[r2SCAN+SOC] barium copper arsenide BaCuAs [P2_13, No. 198]: electron effective mass m* = 0.55 m_0
[DFT (LDA)] ordered SnSe0.25S0.25Te0.5 [Pm, No. 6]: electron effective mass m* = 0.15 m_0
[DFT-r2SCAN] CsKPdH2 [I4mm]: electron effective mass m* = 0.40 m_0
[DFT-r2SCAN] Ca2Hf3O8 [C2/m]: electron effective mass m* = 0.99 m_0